crystal	space group	functional	result
RhSbTe	P213	r²SCAN	net spin moment 0.00 Bohr magnetons per atom
PbSnTe2(110) slab	P4/nmm	r2SCAN+rVV10	E_vac − E_VBM 4.47 eV
TiTa2O7	I-4m2	r²SCAN	net spin moment 0.00 Bohr magnetons per atom
Cr3+-doped K2NaGaF6 compressed to 1 GPa	-	our DFT code and PySCF (periodic CASCI)	²E excitation energy 1.958 eV; ⁴T_2g ← ⁴A_2g absorption maximum 1.879 eV; energy of the emitted photon 1.501 eV